Computed values

TbPdGa [Pnma, no. 62] by r2SCAN meta-GGA → superconducting gap without 4f moments 0.18 meV, gap spread without 4f moments 30 %, London penetration depth without 4f moments 66 nm, coherence length without 4f moments 330 nm, Sommerfeld coefficient with phonon enhancement 5.9 mJ/(K² mol of formula units), states of both spins at Fermi level 0.53 per eV per atom
TmAl [Pbcm, no. 57] by r2SCAN meta-GGA → superconducting gap without 4f moments 0.027 meV, London penetration depth without 4f moments 93 nm, coherence length without 4f moments 1600 nm, Sommerfeld coefficient with phonon enhancement 4.1 mJ/(K² mol of formula units), states of both spins at Fermi level 0.63 per eV per atom, plasma energy 2.5 eV
TbHg [Pm-3m, no. 221] by r2SCAN meta-GGA → superconducting gap without 4f moments 0.23 meV, gap spread without 4f moments 21 %, London penetration depth without 4f moments 55 nm, coherence length without 4f moments 290 nm, Sommerfeld coefficient with phonon enhancement 5.9 mJ/(K² mol of formula units), states of both spins at Fermi level 0.75 per eV per atom
NdNiC2 [Amm2, no. 38] by r2SCAN meta-GGA → superconducting gap without 4f moments 0.81 meV, gap spread without 4f moments 39 %, London penetration depth without 4f moments 79 nm, coherence length without 4f moments 57 nm, Sommerfeld coefficient with phonon enhancement 6.0 mJ/(K² mol of formula units), states of both spins at Fermi level 0.39 per eV per atom
SmAuAl [Pnma] by r2SCAN meta-GGA → superconducting gap without 4f moments 0.15 meV, gap spread without 4f moments 23 %, London penetration depth without 4f moments 72 nm, coherence length without 4f moments 350 nm, Sommerfeld coefficient with phonon enhancement 6.4 mJ/(K² mol of formula units), states of both spins at Fermi level 0.59 per eV per atom
Tb2Ni2Al [Immm, no. 71] by r2SCAN meta-GGA → superconducting gap without 4f moments 0.025 meV, London penetration depth without 4f moments 59 nm, coherence length without 4f moments 2700 nm, Sommerfeld coefficient with phonon enhancement 9.1 mJ/(K² mol of formula units), states of both spins at Fermi level 0.56 per eV per atom, plasma energy 3.9 eV
SmPd2Ga2 [I4/mmm] by r2SCAN meta-GGA → superconducting gap without 4f moments 0.21 meV, gap spread without 4f moments 46 %, London penetration depth without 4f moments 45 nm, coherence length without 4f moments 370 nm, Sommerfeld coefficient with phonon enhancement 12 mJ/(K² mol of formula units), states of both spins at Fermi level 0.64 per eV per atom
DyPd2Si2 [I4/mmm] by r2SCAN meta-GGA → superconducting gap without 4f moments 0.037 meV, London penetration depth without 4f moments 41 nm, coherence length without 4f moments 2900 nm, Sommerfeld coefficient with phonon enhancement 6.7 mJ/(K² mol of formula units), states of both spins at Fermi level 0.41 per eV per atom, plasma energy 5.6 eV
Nd4MgIr [F-43m, no. 216] by r2SCAN meta-GGA → superconducting gap without 4f moments 0.12 meV, London penetration depth without 4f moments 140 nm, coherence length without 4f moments 230 nm, Sommerfeld coefficient with phonon enhancement 19 mJ/(K² mol of formula units), states of both spins at Fermi level 0.86 per eV per atom, plasma energy 1.8 eV
Tm2Au2Sn [P42/mnm] by r2SCAN meta-GGA → superconducting gap without 4f moments 0.025 meV, London penetration depth without 4f moments 71 nm, coherence length without 4f moments 3300 nm, Sommerfeld coefficient with phonon enhancement 4.8 mJ/(K² mol of formula units), states of both spins at Fermi level 0.29 per eV per atom, plasma energy 3.3 eV
CaBe2Ge2-type SmNi2As2 by r2SCAN meta-GGA → superconducting gap without 4f moments 0.095 meV, gap spread without 4f moments 150 %, London penetration depth without 4f moments 60 nm, coherence length without 4f moments 820 nm, Sommerfeld coefficient with phonon enhancement 5.7 mJ/(K² mol of formula units), states of both spins at Fermi level 0.33 per eV per atom